Computed values

Within ωB97X-D3(BJ), the gas-phase protolysis NiH(tmeda)Cl + H2 → NiH2(tmeda) + HCl (tmeda: tetramethylethylenediamine) is found to have a d(Ni–H) of the new bond in the first product of 1.46 Å, a Mayer bond order of the new Ni-H bond in the first product of 0.97, a net atomic charge of Ni in the first product by Hirshfeld partitioning of -0.15 e, an interatomic distance R(H-Cl) of the newly created bond in the second product of 1.28 Å and a H-Cl Mayer BO (bond formed, product 2) of 0.99.